PdNbSi (space group Pnma, No. 62), vanadium on the Nb site, with 12.5% vanadium by HISS => mean density of states in a window of roughly ±0.4 eV centred on E_F 0.373 states/eV per atom
Pt₂ScY (space group Fm3̄m, No. 225), Mn(Sc), sublattice concentration 1/8 by r2SCAN meta-GGA => a 6.765 Å, ⟨d⟩ from the doped site to its 8 NNs 3.011 Å, volumetric strain based on volume per atom -0.615 %